Calculated properties

Formula	Space group	Theory	Result
SrF₂ (110)/NaBr (100) junction, fit 3	-	r²SCAN+rVV10 with HSE06 band edges	band offset VBM(SrF₂) − VBM(NaBr) -2.70 eV; band offset CBM(SrF₂) − CBM(NaBr) 1.03 eV
Cd₂GeON₂	Cc	HSE06	computed energy gap 1.44 eV